Calculated properties

Compound & Symmetry & Functional & Result \\
\hline
BaHOAt & C2/m & GGA-PBEsol & ε(0) 8.0 \\
K$_{2}$Pb$_{2}$S$_{3}$ & No. 12 & r²SCAN+rVV10 & calculated VBM–CBM gap 1.33 eV \\